[ωB97X-D3(BJ)] gaseous InMe2(iPr), name: isopropyldimethylindium: minimum center–ligand bond length r(In–C) = 2.154 Å, center-to-ligand d_max(In–C) = 2.168 Å, minimum bond angle θ(C–In–C) = 119 deg, largest C–In–C bond angle = 121 deg
[PBE0-D3(BJ)] gaseous InMe2Ph: d_min(In-C), central atom to ligand = 2.155 Å, d_max(In-C), center to ligand = 2.159 Å, intrinsic atomic orbital charge on the central In = 0.97 e, QTAIM charge on the central In = 1.25 e
[PBE0-D3(BJ)] gaseous [InMe2(vinyl)]2: d_min(In-C), central atom to ligand = 2.160 Å, d_max(In-C), center to ligand = 2.711 Å, intrinsic atomic orbital charge on the central In = 0.91 e, QTAIM charge on the central In = 1.27 e, M–M distance, where M is the central atom = 3.553 Å
[PBE0-D3(BJ)] gaseous [In(tBu)3]2: d_min(In-C), central atom to ligand = 2.219 Å, d_max(In-C), center to ligand = 2.229 Å, intrinsic atomic orbital charge on the central In = 0.78 e, QTAIM charge on the central In = 1.17 e, M–M distance, where M is the central atom = 5.195 Å
[ωB97X-D3(BJ)] gaseous In(allyl)Me, name: (allyl)(methyl)indium: minimum center–ligand bond length r(In–C) = 2.185 Å, center-to-ligand d_max(In–C) = 3.627 Å, C-In-allyl angle = 101 degrees
[PBE0-D3(BJ)] gaseous InMe3(CO): d_min(In-C), central atom to ligand = 2.170 Å, d_max(In-C), center to ligand = 2.736 Å, intrinsic atomic orbital charge on the central In = 0.89 e, QTAIM charge on the central In = 1.25 e
[ωB97X-D3(BJ)] gaseous InMe2(dmp)⁺, doublet, cation of: (3-dimethylaminopropyl)dimethylindium (DADI): minimum center–ligand bond length r(In–C) = 2.112 Å, center-to-ligand d_max(In–C) = 2.592 Å, In–N separation = 2.310 Å, minimum bond angle θ(C–In–C) = 98 deg, largest C–In–C bond angle = 149 deg, min ∠C-In-N = 78 deg
[ωB97X-D3(BJ)] gaseous InMe2(NCO)⁺, doublet, cation of: (isocyanato)dimethylindium: minimum center–ligand bond length r(In–C) = 2.090 Å, center-to-ligand d_max(In–C) = 2.517 Å, In–N separation = 1.952 Å, θ_C-In-C = 105 deg, min ∠C-In-N = 97 deg, widest angle at indium between In–C and In–N bonds = 158 deg
[PBE0-D3(BJ)] gaseous InMe3(C2H4): d_min(In-C), central atom to ligand = 2.170 Å, d_max(In-C), center to ligand = 2.926 Å, intrinsic atomic orbital charge on the central In = 0.95 e, QTAIM charge on the central In = 1.24 e
[ωB97X-D3(BJ)] gaseous In(EtCp)Me⁻, singlet, rearranged, anion of: (ethylcyclopentadienyl)(methyl)indium: distance between the closest pair of indium and carbon atoms = 2.303 Å
[ωB97X-D3(BJ)] gaseous InMe2(nBu)⁻, doublet, anion of: butyldimethylindium: minimum center–ligand bond length r(In–C) = 2.230 Å, center-to-ligand d_max(In–C) = 2.238 Å, minimum bond angle θ(C–In–C) = 107 deg, largest C–In–C bond angle = 111 deg
[PBE0-D3(BJ)] gaseous [In(nPr)3]2: d_min(In-C), central atom to ligand = 2.180 Å, d_max(In-C), center to ligand = 2.238 Å, intrinsic atomic orbital charge on the central In = 0.84 e, QTAIM charge on the central In = 1.20 e, M–M distance, where M is the central atom = 3.186 Å
[ωB97X-D3(BJ)] gaseous InMe3(py)⁺, doublet, cation of: trimethyl(pyridine)indium: minimum center–ligand bond length r(In–C) = 2.113 Å, center-to-ligand d_max(In–C) = 2.618 Å, In–N separation = 2.271 Å, minimum bond angle θ(C–In–C) = 96 deg, largest C–In–C bond angle = 151 deg, min ∠C-In-N = 91 deg
[ωB97X-D3(BJ)] gaseous InMe3(SMe2)⁺, doublet, cation of: (dimethyl sulfide)trimethylindium: minimum center–ligand bond length r(In–C) = 2.112 Å, center-to-ligand d_max(In–C) = 2.602 Å, In–S separation = 2.623 Å, minimum bond angle θ(C–In–C) = 96 deg, largest C–In–C bond angle = 152 deg, min ∠C-In-S = 91 deg
[ωB97X-D3(BJ)] gaseous In(allyl)3, name: tris(allyl)indium: minimum center–ligand bond length r(In–C) = 2.166 Å, center-to-ligand d_max(In–C) = 3.610 Å, smallest allyl-In-allyl angle = 98 degrees, largest allyl-In-allyl angle = 99 degrees
[ωB97X-D3(BJ)] gaseous InMeEt⁺, singlet, cation of: ethyl(methyl)indium: minimum center–ligand bond length r(In–C) = 2.087 Å, center-to-ligand d_max(In–C) = 2.103 Å, θ_C-In-C = 179 deg
[ωB97X-D3(BJ)] gaseous InMe3(NMe3)⁻, doublet, in loosely held pieces, anion of: trimethyl(trimethylamine)indium (remark: the ion is at best metastable): distance between the closest pair of indium and carbon atoms = 2.228 Å, In–N separation = 4.866 Å
[ωB97X-D3(BJ)] gaseous InMe2(OH)⁺, doublet, cation of: hydroxodimethylindium: minimum center–ligand bond length r(In–C) = 2.092 Å, center-to-ligand d_max(In–C) = 2.524 Å, In–O separation = 1.917 Å, θ_C-In-C = 103 deg, min ∠C-In-O = 89 deg, widest angle at indium between In–C and In–O bonds = 168 deg
[ωB97X-D3(BJ)] gaseous InMePh⁻, singlet, anion of: methyl(phenyl)indium: minimum center–ligand bond length r(In–C) = 2.281 Å, center-to-ligand d_max(In–C) = 2.304 Å, θ_C-In-C = 94 deg
[PBE0-D3(BJ)] gaseous InMe2(nPr): d_min(In-C), central atom to ligand = 2.168 Å, d_max(In-C), center to ligand = 2.177 Å, intrinsic atomic orbital charge on the central In = 0.97 e, QTAIM charge on the central In = 1.22 e
[ωB97X-D3(BJ)] gaseous InMe3(OH2)⁺, doublet, cation of: aquatrimethylindium: minimum center–ligand bond length r(In–C) = 2.098 Å, center-to-ligand d_max(In–C) = 2.599 Å, In–O separation = 2.346 Å, minimum bond angle θ(C–In–C) = 96 deg, largest C–In–C bond angle = 162 deg, min ∠C-In-O = 93 deg